Simulation summary

Ni incorporated on the Pt sublattice (site 4 of 5) in tetragonal RuPt12Pd3 (space group #123) (substituted fraction x = 1/24) was studied in DFT (PBEsol), where its spin polarisation near the Fermi level equals -1.44 %.
A neutral Li vacancy (4-fold site) in Li2SO4 (space group Cmcm) (42-atom cell) was studied in r²SCAN+rVV10 (remark: doubtful: the moment doesn't fit the electron count, so bands are partly filled on this k-mesh), where its total magnetization of the cell equals 0.769 Bohr magnetons and its largest atomic spin magnetic moment equals 0.058 Bohr magnetons.
The (101) facet of tetragonal ScCr2Ga4 (space group #139) (film thickness 3.9 Å) was studied in DFT (PBEsol), where its surface energy σ equals 1.40 J/m².
Within rVV10, tetragonal PdNi5Se8 (space group #119) is found to have a D(E) averaged from about 0.4 eV below to about 0.4 eV above EF of 0.607 states/eV per atom.
rhombohedral Y3ZrO (space group #166) was studied in r²SCAN+D3(BJ)-ATM, where its D(E) averaged from about 0.4 eV below to about 0.4 eV above EF equals 1.129 states/eV per atom.
Within BEEF-vdW, a (11-20) film of LaAg2Zn (about 11 Å thick (on the ordered crystal's own axes), with Cu for the outermost Ag) is found to have a vacuum work function of 3.63 eV.
A neutral P-on-As antisite (site 2 of 2) in In3PAsSb (space group Pm) (24-atom cell) was studied in DFT (r2SCAN), where its average outward displacement of the defect's nearest neighbors equals -0.054 angstrom and its maximum atomic displacement in the host lattice equals 0.067 angstrom.
Ti substituting for Ta in Ta2Nb2CrC5 (space group R-3m) (1 in 8) was studied in r²SCAN+rVV10 (remark: doubtful: it includes the strain energy of another functional's geometry), where its ΔE_sub equals -0.76 eV.
Within DFT (PBEsol), a (0001)-oriented slab of Mn3Co (thickness ~8 Å, Ni replacing the outermost Co atoms) is found to have a nearest-neighbor distance averaged over all atoms of 2.302 angstrom, a height difference Δz between the highest and lowest atoms of 5.925 angstrom and a nearest-neighbour distance from a substitution site to the rest of the slab of 2.437 angstrom.
The (10-10) facet of hexagonal Al5Si (space group #189) (film thickness 8.4 Å) was studied in hybrid DFT (HSE06), where its D(E) averaged from about 0.2 eV below to about 0.2 eV above EF equals 0.374 states/eV per atom.
Within hybrid DFT (HSE06), Au incorporated on the Ti sublattice in alpha2-Ti3Al (substituted fraction x = 1/18) is found to have a calculated ε(lowest unoccupied) − ε(highest occupied) of 0.000 eV.
Within HISS, NbWSi2C4 (space group P3m1) is found to have a calculated energy band gap of 0.00 eV.